According to DFT (PBEsol), substitutional Hf on the In site (site 1 of 2) in ordered In0.5Al0.5Sb (#8) (dopant: Hf, 12.5%) (remark: doubtful: the moment doesn't fit the electron count, so bands are partly filled on this k-mesh) has a total spin moment ms of the cell of 0.889 μB and a max. atomic spin moment ms of 0.371 μB. According to DFT (PBE), substitutional Co on the Na site in ordered Na0.25Li1.75O (#215) (substituted fraction x = 1/4) has a total spin moment ms of the cell of 2 μB and a max. atomic spin moment ms of 1.795 μB. According to DFT (PBEsol), a neutral Si vacancy in beta-Si3N4 (P63/m) (28-atom cell) (remark: doubtful: the moment doesn't fit the electron count, so bands are partly filled on this k-mesh) has a total spin moment ms of the cell of 3.467 μB and a max. atomic spin moment ms of 0.618 μB. At the DFT (r2SCAN) level, substitutional Pt on the Co site in skutterudite cobalt triantimonide (substituted fraction x = 1/8) shows a total spin moment ms of the cell of 0.999 μB and a max. atomic spin moment ms of 0.254 μB. At the DFT (r2SCAN) level, substitutional Si on the N site in Th3P4-type hafnium(IV) nitride (substituted fraction x = 1/16) (remark: doubtful) shows a total spin moment ms of the cell of 0.467 μB and a max. atomic spin moment ms of 0.068 μB. According to SCAN, a neutral interstitial H atom in YLiNCl (#160) (28-atom simulation cell) has a total spin moment ms of the cell of 1 μB and a max. atomic spin moment ms of 0.173 μB. According to DFT (PBEsol), a neutral Mn vacancy in In2Mn2O7 (Fd-3m) (44-atom cell) has a total spin moment ms of the cell of 17 μB and a max. atomic spin moment ms of 2.788 μB. At the AM05 level, Zn substituting for Al in RuCuAl (F-43m) (1 in 8) (remark: doubtful: the moment doesn't fit the electron count, so bands are partly filled on this k-mesh) shows a total spin moment ms of the cell of 0.719 μB and a max. atomic spin moment ms of 0.124 μB. At the r2SCAN+D3(BJ) level, substitutional S on the N site (site 3 of 4) in alpha-germanium(IV) nitride (substituted fraction x = 1/16) shows a total spin moment ms of the cell of 1 μB and a max. atomic spin moment ms of 0.136 μB. At the hybrid DFT (HSE06) level, the neutral Cd vacancy in defect chalcopyrite cadmium gallium telluride (35-atom simulation cell) shows a total spin moment ms of the cell of 2 μB and a max. atomic spin moment ms of 0.217 μB. According to BLYP, substitutional Ni on the Zn site in ordered Mg0.5Zn0.5O (#156) (substituted fraction x = 1/9) has a total spin moment ms of the cell of 2 μB and a max. atomic spin moment ms of 1.548 μB. At the LAK level, substitutional Sn on the Bi site in a sheet of BiSbTe3 (substituted fraction x = 1/4) (remark: doubtful: the moment doesn't fit the electron count, so bands are partly filled on this k-mesh) shows a total spin moment ms of the cell of 0.778 μB and a max. atomic spin moment ms of 0.117 μB. According to DFT-LDA, a neutral W antisite on the Pb site in PWO (#15) (24-atom simulation cell) has a total spin moment ms of the cell of 1.99 μB. According to LDA+U, substitutional Cl on the O site (4-fold site) in Ti2PbSrO6 (#99) (dopant: Cl, 16.7%) has a total spin moment ms of the cell of 1 μB and a max. atomic spin moment ms of 0.874 μB. At the DFT (PBEsol) level, the neutral F self-interstitial in ReO3-type aluminium fluoride (32-atom simulation cell) (remark: doubtful) shows a total spin moment ms of the cell of 1 μB. According to DFT (PBEsol), substitutional N on the O site in ReO3-type tungsten(VI) oxide (substituted fraction x = 1/24) has a total spin moment ms of the cell of 1 μB and a max. atomic spin moment ms of 0.463 μB. According to PBE+D3, substitutional Ag on the Si site in ordered Ge0.5Si0.5O2 (#65) (substituted fraction x = 1/4) (remark: doubtful) has a total spin moment ms of the cell of 0.500 μB and a max. atomic spin moment ms of 0.168 μB. At the LAK level, substitutional As on the Se site (site 2 of 3) in SnSSe (#156) (substituted fraction x = 1/12) (remark: doubtful: the moment doesn't fit the electron count, so bands are partly filled on this k-mesh) shows a total spin moment ms of the cell of 0.778 μB and a max. atomic spin moment ms of 0.196 μB. According to DFT (PBE), a neutral N-on-C antisite in Si2CN4 (Aea2) (28-atom cell) has a total spin moment ms of the cell of 1 μB and a max. atomic spin moment ms of 0.155 μB. At the WC+SOC level, substitutional N on the O site (4-fold site) in A-gadolinia (dopant: N, 16.7%) (remark: doubtful) shows a total spin moment ms of the cell of 26.81 μB and a max. atomic spin moment ms of 6.830 μB. According to r2SCAN+D3(BJ), substitutional Ru on the Al site (site 5 of 6) in Al6P2AsSb3 (#25) (substituted fraction x = 1/24) (remark: doubtful) has a total spin moment ms of the cell of 1 μB. According to DFT (r2SCAN), substitutional H on the O site (4-fold site) in Zr2TiHfO8 (#42) (substituted fraction x = 1/16) has a total spin moment ms of the cell of 1 μB. At the PBE+U level, N substituting for O (6-fold site) in BaSrTi2O6 (I4mm) (1 in 18) shows a total spin moment ms of the cell of 1 μB and a max. atomic spin moment ms of 0.625 μB. According to hybrid DFT (HSE06), substitutional Si on the Ga site (next to 1 As and 3 P) in Ga2InPAs2 (#156) (substituted fraction x = 1/8) (remark: doubtful: a missing or small moment may come from starting with too little spin, or none) has a total spin moment ms of the cell of 0.000 μB and a max. atomic spin moment ms of 0.000 μB.